DFT results

- rhombohedral AgCuF6 (space group R-3), Cu-site Zn, 1 in 4: DFT (PBEsol) maximum spin magnetic moment on a single atom 0.441 Bohr magnetons